According to PBE+D3(BJ), the (0001) surface of alpha-quartz SiO2 [P3221] (7.4 Å film) has an electron affinity of 4.46 eV. In experiments on SiO2 (phase not stated), the electron affinity is 0.9 eV.
At the BLYP level, a (11-20) slab of ordered Ge0.25Si0.75 [R3m] (hydrogen-terminated film, 5.9 Å thick) shows an ionization potential of 4.60 eV.
According to DFT-PBEsol, the (110) surface of MnCoSb4 [P2/m] (11.4 Å film) has a net moment of 0.41 μB per atom.
According to DFT-PBE, neutral Al_Sc (site 1 of 2) in ordered Sc0.75Al0.25N [C2/m] (32-atom host supercell, chemical potentials taken from the elemental phases) has a defect formation energy of 1.69 eV.
At the r²SCAN+rVV10 level, neutral Va_Y (site 2 of 3) in LaY3O6 [P3m1] (30-atom host supercell, chemical potentials taken from the elemental phases) shows a defect formation energy of 14.32 eV.
According to PW91, a (0001) slab of hexagonal Rb3Sb (16.7 Å slab) has a calculated smallest direct gap of 0.577 eV. In experiments on Rb3Sb (cubic, Li3Bi type, Fm-3m), the band gap is 1.0 eV (p-type).
At the vdW-DF-cx level, a sheet of aurivilliusite (Hg2OI) (thickness of 2 layers) (remark: doubtful: the cells may differ in a second way, such as a distortion that only some of them made, so their differences needn't come from the stated change) shows an electron affinity of 3.95 eV.
According to LAK, neutral N_i in Rh (periodic cell with 27 atoms) has a density of states within about 0.4 eV of the Fermi level of 1.287 states/eV per atom.